Relaxed structures from a DFT study of Ti on W's site in free-standing monolayer WSe2 (2H) under 2% biaxial compression

They can include metastable forms and reference structures, such as a clean host or a free molecule. Learned potentials proposed many of the starting structures, and made any amorphous part.

A slab (Se72TiW35, charge -2), relaxed in HSE06:
108
Lattice="19.3288 0 0 -9.6644 16.7392 0 0 0 19" pbc="T T F"
Se 0.001 1.862 7.822
Se 3.22 1.858 7.82
Se 6.443 1.857 7.817
Se 9.665 1.858 7.816
Se 12.888 1.857 7.817
Se 16.111 1.858 7.82
Se 4.829 4.649 7.817
Se 8.053 4.649 7.817
Se 11.276 4.649 7.817
Se -1.61 4.654 7.811
Se 1.609 4.653 7.811
Se 14.499 4.65 7.817
Se -3.221 7.442 7.815
Se -0.001 7.441 7.815
Se 3.219 7.44 7.815
Se 6.441 7.44 7.817
Se 9.664 7.441 7.817
Se 12.887 7.441 7.816
Se -4.831 10.23 7.815
Se -1.61 10.23 7.815
Se 1.609 10.229 7.815
Se 4.829 10.229 7.815
Se 8.051 10.232 7.817
Se 11.275 10.233 7.817
Se -6.438 13.018 7.811
Se -3.219 13.018 7.815
Se 0.001 13.017 7.814
Se 3.22 13.018 7.815
Se 6.438 13.019 7.811
Se 9.665 13.024 7.82
Se -8.05 15.809 7.823
Se -4.827 15.806 7.811
Se -1.609 15.806 7.815
Se 1.611 15.807 7.815
Se 4.83 15.806 7.811
Se 8.054 15.809 7.823
Ti 0.002 0 9.5
W -1.62 2.81 9.5
W 1.622 2.809 9.5
W 4.834 2.79 9.5
W 8.055 2.788 9.5
W 11.275 2.788 9.5
W 14.496 2.79 9.5
W -3.218 5.586 9.5
W 0 5.585 9.5
W 3.217 5.585 9.5
W 6.441 5.581 9.5
W 9.664 5.58 9.5
W 12.887 5.582 9.5
W -4.83 8.371 9.5
W -1.611 8.373 9.5
W 1.61 8.372 9.5
W 4.829 8.371 9.5
W 8.051 8.37 9.5
W 11.276 8.371 9.5
W -6.436 11.16 9.5
W -3.218 11.158 9.5
W 0 11.159 9.5
W 3.218 11.158 9.5
W 6.434 11.16 9.5
W 9.663 11.159 9.5
W -8.04 13.931 9.5
W -4.826 13.946 9.5
W -1.607 13.946 9.5
W 1.609 13.947 9.5
W 4.827 13.947 9.5
W 8.041 13.931 9.5
W -6.418 16.737 9.5
W -3.216 16.732 9.5
W 0.001 16.736 9.5
W 3.218 16.732 9.5
W 6.421 16.737 9.5
Se 0.001 1.861 11.177
Se 3.22 1.858 11.18
Se 6.443 1.857 11.183
Se 9.665 1.858 11.184
Se 12.888 1.857 11.183
Se 16.111 1.858 11.179
Se 4.83 4.649 11.183
Se 8.053 4.649 11.183
Se 11.276 4.649 11.183
Se -1.61 4.654 11.189
Se 1.609 4.653 11.189
Se 14.499 4.65 11.183
Se -3.221 7.442 11.185
Se -0.001 7.441 11.185
Se 3.219 7.441 11.185
Se 6.441 7.44 11.184
Se 9.664 7.441 11.183
Se 12.887 7.441 11.184
Se -4.83 10.23 11.185
Se -1.61 10.23 11.185
Se 1.609 10.229 11.185
Se 4.829 10.23 11.185
Se 8.051 10.232 11.183
Se 11.275 10.232 11.183
Se -6.438 13.018 11.189
Se -3.219 13.018 11.185
Se 0.001 13.017 11.185
Se 3.22 13.018 11.185
Se 6.438 13.019 11.189
Se 9.664 13.024 11.18
Se -8.05 15.809 11.178
Se -4.827 15.806 11.189
Se -1.609 15.806 11.185
Se 1.61 15.807 11.185
Se 4.83 15.806 11.189
Se 8.054 15.809 11.177

A slab (Se72TiW35, charge +1, net moment 3 μB), relaxed in rev-vdW-DF2:
108
Lattice="19.4298 0 0 -9.7149 16.8267 0 0 0 19" pbc="T T F"
Se 0 1.893 7.819
Se 3.234 1.867 7.797
Se 6.479 1.87 7.794
Se 9.715 1.871 7.79
Se 12.95 1.87 7.794
Se 16.196 1.867 7.797
Se -1.624 4.699 7.782
Se 1.624 4.699 7.782
Se 4.859 4.676 7.794
Se 8.096 4.674 7.793
Se 11.333 4.674 7.793
Se 14.57 4.676 7.794
Se -3.241 7.484 7.792
Se 0 7.486 7.794
Se 3.24 7.484 7.792
Se 6.477 7.478 7.79
Se 9.715 7.477 7.793
Se 12.952 7.478 7.79
Se -4.854 10.278 7.792
Se -1.617 10.284 7.79
Se 1.617 10.284 7.79
Se 4.853 10.278 7.792
Se 8.095 10.28 7.794
Se 11.334 10.28 7.794
Se -6.457 13.07 7.782
Se -3.231 13.083 7.794
Se 0 13.085 7.79
Se 3.232 13.083 7.794
Se 6.457 13.071 7.782
Se 9.716 13.093 7.797
Se -8.076 15.88 7.82
Se -4.833 15.883 7.782
Se -1.613 15.891 7.792
Se 1.613 15.891 7.792
Se 4.833 15.883 7.782
Se 8.075 15.88 7.819
Ti 0 -0.001 9.5
W 9.715 0.003 9.5
W 4.856 2.803 9.5
W 8.099 2.804 9.5
W 11.331 2.804 9.5
W 14.574 2.803 9.5
W -1.635 2.852 9.5
W 1.635 2.853 9.5
W -3.241 5.616 9.5
W 0 5.615 9.5
W 3.24 5.616 9.5
W 6.477 5.612 9.5
W 9.715 5.609 9.5
W 12.952 5.612 9.5
W -1.621 8.419 9.5
W 1.621 8.419 9.5
W 4.86 8.411 9.5
W 8.093 8.411 9.5
W 11.336 8.411 9.5
W 14.569 8.411 9.5
W -6.472 11.213 9.5
W -3.234 11.213 9.5
W 0 11.217 9.5
W 3.234 11.213 9.5
W 6.471 11.212 9.5
W 9.715 11.22 9.5
W -8.061 13.984 9.5
W -4.852 14.019 9.5
W -1.613 14.021 9.5
W 1.613 14.021 9.5
W 4.852 14.019 9.5
W 8.062 13.984 9.5
W -6.426 16.816 9.5
W -3.231 16.825 9.5
W 3.231 16.824 9.5
W 6.426 16.816 9.5
Se 0 1.892 11.18
Se 3.234 1.867 11.203
Se 6.479 1.87 11.206
Se 9.715 1.871 11.21
Se 12.95 1.87 11.206
Se 16.196 1.867 11.203
Se -1.624 4.699 11.217
Se 1.623 4.699 11.218
Se 4.859 4.676 11.206
Se 8.096 4.674 11.207
Se 11.333 4.674 11.207
Se 14.57 4.676 11.206
Se -3.241 7.484 11.208
Se 0 7.486 11.206
Se 3.24 7.484 11.208
Se 6.477 7.478 11.21
Se 9.715 7.477 11.207
Se 12.952 7.478 11.21
Se -4.854 10.278 11.208
Se -1.617 10.284 11.21
Se 1.617 10.284 11.21
Se 4.853 10.278 11.208
Se 8.095 10.28 11.206
Se 11.334 10.28 11.206
Se -6.457 13.07 11.218
Se -3.231 13.083 11.206
Se 0 13.085 11.21
Se 3.231 13.083 11.206
Se 6.457 13.071 11.218
Se 9.715 13.093 11.203
Se -8.075 15.88 11.18
Se -4.833 15.883 11.218
Se -1.613 15.891 11.208
Se 1.613 15.891 11.208
Se 4.833 15.883 11.218
Se 8.076 15.88 11.181

A slab (Se72TiW35, net moment 2 μB), relaxed in rev-vdW-DF2:
108
Lattice="19.4298 0 0 -9.7149 16.8267 0 0 0 19" pbc="T T F"
Se 0 1.872 7.802
Se 3.237 1.868 7.802
Se 6.478 1.868 7.795
Se 9.715 1.868 7.792
Se 12.951 1.868 7.794
Se 16.193 1.868 7.801
Se -1.62 4.684 7.785
Se 1.62 4.685 7.785
Se 4.858 4.675 7.795
Se 8.096 4.673 7.795
Se 11.334 4.673 7.795
Se 14.572 4.675 7.794
Se -3.238 7.48 7.793
Se 0 7.48 7.795
Se 3.238 7.481 7.794
Se 6.476 7.478 7.792
Se 9.715 7.478 7.795
Se 12.954 7.478 7.792
Se -4.855 10.281 7.794
Se -1.618 10.283 7.791
Se 1.618 10.283 7.791
Se 4.855 10.28 7.793
Se 8.094 10.281 7.794
Se 11.336 10.281 7.794
Se -6.467 13.081 7.784
Se -3.236 13.085 7.795
Se 0 13.085 7.791
Se 3.236 13.085 7.795
Se 6.467 13.08 7.784
Se 9.715 13.088 7.801
Se -8.093 15.889 7.803
Se -4.847 15.886 7.785
Se -1.617 15.889 7.794
Se 1.617 15.889 7.793
Se 4.847 15.886 7.784
Se 8.093 15.89 7.802
Ti 0.001 0 9.5
W 9.715 0 9.5
W -1.627 2.834 9.5
W 1.626 2.835 9.5
W 4.862 2.806 9.501
W 8.098 2.802 9.501
W 11.332 2.802 9.5
W 14.568 2.806 9.5
W -3.236 5.612 9.5
W 0 5.608 9.5
W 3.236 5.612 9.501
W 6.476 5.611 9.501
W 9.715 5.608 9.5
W 12.954 5.611 9.5
W -4.858 8.412 9.5
W -1.62 8.417 9.5
W 1.62 8.417 9.5
W 4.858 8.412 9.5
W 8.093 8.411 9.5
W 11.337 8.412 9.5
W -6.472 11.217 9.5
W -3.235 11.214 9.5
W 0 11.217 9.5
W 3.235 11.214 9.5
W 6.472 11.217 9.5
W 9.715 11.213 9.5
W -8.072 13.999 9.5
W -4.857 14.021 9.5
W -1.615 14.02 9.5
W 1.615 14.02 9.5
W 4.857 14.021 9.499
W 8.072 14 9.5
W -6.446 16.817 9.501
W -3.236 16.822 9.501
W 3.236 16.822 9.499
W 6.446 16.817 9.499
Se 0 1.872 11.198
Se 3.236 1.868 11.199
Se 6.479 1.868 11.207
Se 9.715 1.868 11.208
Se 12.951 1.868 11.205
Se 16.193 1.868 11.198
Se -1.62 4.684 11.215
Se 1.62 4.685 11.216
Se 4.858 4.676 11.207
Se 8.096 4.673 11.206
Se 11.334 4.673 11.205
Se 14.572 4.675 11.205
Se -3.238 7.48 11.206
Se 0 7.48 11.205
Se 3.238 7.481 11.207
Se 6.476 7.478 11.208
Se 9.715 7.478 11.205
Se 12.954 7.478 11.208
Se -4.855 10.281 11.206
Se -1.618 10.283 11.209
Se 1.618 10.283 11.208
Se 4.855 10.281 11.206
Se 8.094 10.281 11.206
Se 11.336 10.281 11.206
Se -6.467 13.08 11.216
Se -3.236 13.085 11.205
Se 0 13.085 11.208
Se 3.236 13.085 11.204
Se 6.467 13.08 11.215
Se 9.714 13.089 11.198
Se -8.093 15.889 11.197
Se -4.847 15.886 11.216
Se -1.616 15.889 11.207
Se 1.617 15.889 11.206
Se 4.847 15.886 11.215
Se 8.093 15.889 11.197

A slab (Se72TiW35, charge -1, net moment 1 μB), relaxed in rev-vdW-DF2:
108
Lattice="19.4298 0 0 -9.7149 16.8267 0 0 0 19" pbc="T T F"
Se 0.002 1.874 7.81
Se 3.243 1.871 7.793
Se 6.48 1.868 7.794
Se 9.716 1.868 7.794
Se 12.957 1.866 7.795
Se 16.209 1.859 7.817
Se -1.618 4.694 7.775
Se 1.619 4.68 7.792
Se 4.857 4.675 7.798
Se 8.097 4.673 7.795
Se 11.337 4.672 7.797
Se 14.577 4.672 7.795
Se -3.238 7.482 7.796
Se 0.002 7.483 7.796
Se 3.238 7.482 7.792
Se 6.476 7.479 7.795
Se 9.716 7.478 7.795
Se 12.956 7.478 7.794
Se -4.856 10.285 7.793
Se -1.619 10.286 7.793
Se 1.617 10.284 7.793
Se 4.855 10.281 7.792
Se 8.095 10.283 7.797
Se 11.337 10.28 7.794
Se -6.478 13.088 7.796
Se -3.239 13.088 7.793
Se -0.002 13.086 7.793
Se 3.235 13.084 7.796
Se 6.472 13.085 7.792
Se 9.716 13.083 7.792
Se -8.099 15.893 7.786
Se -4.858 15.893 7.795
Se -1.62 15.89 7.794
Se 1.616 15.889 7.796
Se 4.841 15.881 7.775
Se 8.093 15.888 7.809
W 3.241 0.004 9.5
W 1.645 2.821 9.5
W 4.862 2.801 9.5
W 8.098 2.804 9.5
W 11.336 2.799 9.5
W 14.572 2.804 9.5
W -1.607 2.862 9.5
W -3.231 5.61 9.5
W -0.007 5.612 9.5
W 3.234 5.619 9.5
W 6.478 5.61 9.5
W 9.716 5.608 9.5
W 12.959 5.61 9.5
W -4.857 8.416 9.5
W -1.618 8.42 9.5
W 1.622 8.417 9.5
W 4.856 8.414 9.5
W 8.095 8.411 9.5
W 11.336 8.411 9.5
W -6.472 11.215 9.5
W -3.237 11.219 9.5
W -0.001 11.218 9.5
W 3.236 11.214 9.5
W 6.466 11.216 9.5
W 9.72 11.215 9.5
W -4.854 14.021 9.5
W -1.619 14.02 9.5
W 1.614 14.018 9.5
W 4.851 14.027 9.5
W 8.096 13.992 9.5
W 11.33 14.017 9.5
Ti -9.688 16.811 9.5
W -3.234 16.825 9.5
W -0.002 16.825 9.5
W 3.241 16.82 9.5
W 6.434 16.786 9.5
Se 0.002 1.874 11.19
Se 3.242 1.871 11.207
Se 6.48 1.868 11.207
Se 9.716 1.868 11.206
Se 12.957 1.866 11.205
Se 16.209 1.859 11.183
Se -1.618 4.693 11.225
Se 1.619 4.68 11.208
Se 4.857 4.675 11.203
Se 8.097 4.674 11.205
Se 11.337 4.672 11.203
Se 14.577 4.672 11.205
Se -3.238 7.482 11.204
Se 0.002 7.483 11.204
Se 3.238 7.482 11.208
Se 6.476 7.479 11.205
Se 9.716 7.478 11.205
Se 12.956 7.478 11.206
Se -4.856 10.285 11.207
Se -1.619 10.286 11.207
Se 1.617 10.284 11.207
Se 4.855 10.282 11.208
Se 8.095 10.283 11.203
Se 11.337 10.28 11.206
Se -6.478 13.088 11.205
Se -3.239 13.088 11.207
Se -0.002 13.086 11.207
Se 3.235 13.084 11.204
Se 6.472 13.085 11.207
Se 9.716 13.083 11.208
Se -8.099 15.893 11.214
Se -4.858 15.893 11.205
Se -1.62 15.89 11.207
Se 1.616 15.889 11.203
Se 4.841 15.881 11.224
Se 8.093 15.888 11.19

A slab (Se72TiW35, charge -2), relaxed in rev-vdW-DF2:
108
Lattice="19.4298 0 0 -9.7149 16.8267 0 0 0 19" pbc="T T F"
Se 0.001 1.872 7.802
Se 3.234 1.866 7.8
Se 6.475 1.866 7.795
Se 9.716 1.867 7.795
Se 12.956 1.866 7.797
Se 16.198 1.866 7.802
Se -1.618 4.679 7.788
Se 1.617 4.679 7.789
Se 4.854 4.673 7.795
Se 8.094 4.673 7.796
Se 11.336 4.673 7.797
Se 14.576 4.673 7.796
Se -3.237 7.481 7.794
Se 0 7.481 7.794
Se 3.236 7.48 7.794
Se 6.474 7.48 7.796
Se 9.714 7.481 7.796
Se 12.955 7.48 7.796
Se -4.855 10.284 7.794
Se -1.618 10.284 7.793
Se 1.618 10.283 7.794
Se 4.854 10.284 7.794
Se 8.094 10.287 7.797
Se 11.335 10.287 7.797
Se -6.471 13.087 7.789
Se -3.235 13.086 7.794
Se 0.001 13.085 7.793
Se 3.236 13.086 7.795
Se 6.471 13.087 7.79
Se 9.715 13.095 7.801
Se -8.093 15.891 7.802
Se -4.853 15.887 7.787
Se -1.617 15.889 7.794
Se 1.619 15.889 7.795
Se 4.854 15.887 7.79
Se 8.094 15.891 7.804
Ti 0.001 0.001 9.5
W -1.624 2.827 9.5
W 1.626 2.826 9.499
W 4.858 2.804 9.499
W 8.096 2.802 9.499
W 11.334 2.802 9.5
W 14.573 2.804 9.5
W -3.233 5.615 9.5
W 0 5.615 9.5
W 3.233 5.614 9.499
W 6.474 5.61 9.499
W 9.715 5.61 9.5
W 12.956 5.61 9.5
W -4.854 8.416 9.5
W -1.618 8.417 9.5
W 1.618 8.417 9.5
W 4.853 8.415 9.5
W 8.093 8.415 9.5
W 11.335 8.415 9.5
W -6.468 11.219 9.5
W -3.234 11.216 9.5
W 0 11.217 9.5
W 3.234 11.216 9.5
W 6.467 11.219 9.501
W 9.714 11.22 9.5
W -8.079 14.007 9.5
W -4.851 14.02 9.5
W -1.615 14.019 9.5
W 1.616 14.019 9.5
W 4.852 14.02 9.501
W 8.08 14.006 9.501
W -6.452 16.82 9.499
W -3.234 16.818 9.499
W 0 16.823 9.5
W 3.236 16.818 9.501
W 6.454 16.82 9.501
Se 0.001 1.872 11.197
Se 3.234 1.866 11.198
Se 6.475 1.867 11.203
Se 9.715 1.867 11.204
Se 12.956 1.867 11.204
Se 16.198 1.867 11.2
Se -1.617 4.68 11.211
Se 1.617 4.679 11.21
Se 4.854 4.673 11.203
Se 8.094 4.673 11.202
Se 11.335 4.674 11.203
Se 14.576 4.674 11.204
Se -3.237 7.481 11.205
Se 0 7.481 11.205
Se 3.236 7.479 11.205
Se 6.474 7.48 11.204
Se 9.715 7.481 11.203
Se 12.955 7.48 11.204
Se -4.855 10.284 11.205
Se -1.618 10.284 11.206
Se 1.617 10.283 11.206
Se 4.854 10.283 11.206
Se 8.094 10.287 11.204
Se 11.335 10.287 11.203
Se -6.471 13.087 11.211
Se -3.235 13.086 11.205
Se 0 13.085 11.207
Se 3.236 13.085 11.206
Se 6.471 13.087 11.212
Se 9.715 13.094 11.201
Se -8.092 15.892 11.198
Se -4.853 15.888 11.211
Se -1.618 15.889 11.205
Se 1.618 15.889 11.206
Se 4.854 15.888 11.213
Se 8.096 15.891 11.198
